At the DFT-LDA level, the PdAg₂GaF₆(110) surface (space group P1̄, triclinic) (6.5-Å-thick slab) shows a calculated bandgap of 0.0 eV.
At the HSE06 hybrid DFT level, La₁₂Ag₂AuZn₆Al₃ (space group C2/m, monoclinic) shows a calculated bandgap of 0.0 eV.
At the HSE06 hybrid DFT level, the MgScRhPd(110) surface (space group F4̄3m, cubic) (11.2-Å-thick slab) shows a calculated bandgap of 0.0 eV.
At the r2SCAN meta-GGA level, the (0001) surface of Sc4Pd2Al (space group R-3m) (14.7 Å film) shows a calculated bandgap of 0.0 eV.
According to HSE06 hybrid DFT, the LaYAgAl(110) surface (space group P4mm, tetragonal) (5.0-Å-thick slab) has a calculated bandgap of 0.0 eV.
According to HSE06 hybrid DFT, the Hf₄RuZn₃(110) surface (space group P4/mmm, tetragonal) (4.6-Å-thick slab) has a calculated bandgap of 0.0 eV.
According to WC, the ordered InTe₀.₅Se₀.₅(112̄0) surface (space group R3̄m, rhombohedral) (6.4-Å-thick slab) has a calculated bandgap of 0.0 eV.
According to r2SCAN+SOC, the TlPS₃(110) surface (space group Immm, orthorhombic) (20.5-Å-thick slab) has a calculated bandgap of 2.2 eV.